Computed values

orthorhombic ZnGeN2 in Pna21 / r2SCAN meta-GGA / Fröhlich α for holes 1.3 / electron Fröhlich coupling constant 0.46